ωB97M-V/C-PCM//B3LYP-D4 run on the aqueous oxidation of the Si-H bond of Si(SiH3)2(OH)-H (a cluster model of silicon) by H2O2, 3 further explicit waters, etchant at 1 mol/L, multistep oxidation (remark: this method missed its lab check; in ωB97M-V/SMD it lies below a neighboring minimum, so is no barrier from that side) finished: ΔG at 25 °C from the separated reactants to the first transition state (Si–O bond formation with hydrogen transfer) = 71.9 kJ mol⁻¹
LC-ωPBE-D3(BJ)/SMD//B3LYP-D4 run on aqueous NbO(OH)2-ONbO(OH)2 + HCl reaction (Nb–O cleavage, Nb2O5 cluster model), 3 further explicit waters, etchant at 1 mol/L, its parts already together, a path on which the metal first binds the new group (remark: this method missed its lab check; includes the metal's uptake of water; the metal may hold too few waters; forms with a further bridge, which can be much lower, were left out) finished: ΔG‡(TS1) vs. separated reactants (Nb–Cl formation, 25 °C) = -25.1 kJ mol⁻¹, ΔG of the intermediate vs. separated reactants (bond intact, new ligand other than H2O on the metal, 25 °C) = -49.0 kJ mol⁻¹, ΔG_TS2 relative to the free reactants (Nb-O breaking, T = 25 °C) = -15.1 kJ mol⁻¹, relative free energy of the product complex (PC) at 25 °C, with the sum of the isolated reactants set to zero = -28.3 kJ mol⁻¹
ωB97M-V/SMD//B3LYP-D4 run on attack of the F⁻ ion on Si(SiH3)3–Br (a cluster mimicking halogen-etched silicon) with Si–Br bond cleavage under aqueous conditions, 4 further explicit waters, etchant at 1 mol/L, associative path (remark: this method missed its lab check; no saddle was found, so a constrained structure stands in for it) finished: ΔG‡(TS1) vs. separated reactants (Si–F formation, 25 °C) = 22.2 kJ mol⁻¹, ΔG_TS2 relative to the free reactants (Si-Br breaking, T = 25 °C) = -39.7 kJ mol⁻¹
ωB97M-V/C-PCM//B3LYP-D4 run on the aqueous cleavage of the Sn-N bond of Sn(OH)3-NHSn(OH)3 (a cluster model of the oxidised surface of a nitride of Sn) by H2O2 (keeping its O-O bond), 3 further explicit waters, etchant at 1 mol/L, a path on which the metal first binds the new group (remark: this method missed its lab check; includes the metal's uptake of water; the metal may hold too few waters; forms with a further bridge, which can be much lower, were left out) finished: ΔG at 25 °C from the separated reactants to the first transition state (Sn–O bond formation with hydrogen transfer) = -81.1 kJ mol⁻¹, ΔG of the intermediate vs. separated reactants (bond intact, new ligand other than H2O on the metal, 25 °C) = -100.9 kJ mol⁻¹, free energy of the second transition state (Sn–N bond breaking and hydrogen transfer) with respect to the isolated reactants at 25 °C = -39.3 kJ mol⁻¹, relative free energy of the product complex (PC) at 25 °C, with the sum of the isolated reactants set to zero = -115.4 kJ mol⁻¹